First-principles data

formula & system & functional & quadrupole coupling eQVzz/h of ¹⁴N [MHz] & net spin on the atom (in its Voronoi cell) [electrons] \\
\hline
AlN & zinc–gallium complex (Zn$_\text{Al}$–Ga$_\text{Al}$), charge 0, spin 1/2, about Cs symmetry, nucleus: N with 3 Al at 1.90 Å and 1 Zn at 2.21 Å, with the most spin & r2SCAN on HSE06 geometries & 4.60 & 0.521 \\